Simulation summary

hybrid DFT (HSE06) run on Ge-centred dangling bond with O₂Ge back-bonds near the interface of GeO2 on Ge(001), model #2, 1.1 Å into the amorphous GeO2 from interface 1, total charge 0, reaction: Ge-H + HF → Ge-F + H2 (remark: one path at one site in one model; not checked against measurements) finished: forward barrier = 1.70 eV, reverse barrier = 1.29 eV, reaction energy (final less initial state) = 0.41 eV
r2SCAN+rVV10 run on regular Si-N bond in the near-interface region between nitrided SiO2 and the polar faces of 4H-SiC, 1.6 Å into the amorphous SiO2 from interface 1, the Si face, (0001), of 4H-SiC against nitrided SiO2, total charge 0, reaction: Si-N + H2O → Si-OH + H-N (remark: one path at one site in one model; may include a change elsewhere in the stack; not checked against measurements) finished: forward barrier = 1.33 eV, reverse barrier = 0.95 eV, reaction energy (final less initial state) = 0.37 eV
hybrid DFT (HSE06) run on silicon dangling bond back-bonded to three silicon atoms near the interface of HfSiO4 with Si(001), 0.6 Å into the Si from interface 1, the upper (001) face of Si against HfSiO4, total charge 0, reaction: Si-H + H2O → Si-OH + H2 (remark: one path at one site in one model; not checked against measurements) finished: forward barrier = 2.18 eV, reverse barrier = 1.51 eV, reaction energy (final less initial state) = 0.67 eV